First-principles data

With r²SCAN, we obtain for an O atom (bonded to 2 In and 2 Ga; 3.70 Å from the defect) at interstitial H (charge -1; as H on metal; nearest metals Ga at 1.5 Å, In at 3.0 Å, Ga at 3.2 Å, Ga at 3.4 Å and Ga at 3.5 Å) in amorphous InGaZnO4 of low density (4.75 g/cm³) (remark: such values missed their lab check; a learned potential made the glass; usually not the lowest form at this charge; the sign means little, as η is near 1) a quadrupole coupling C_Q of ¹⁷O of -2.19 MHz and a field-gradient asymmetry η of 0.99.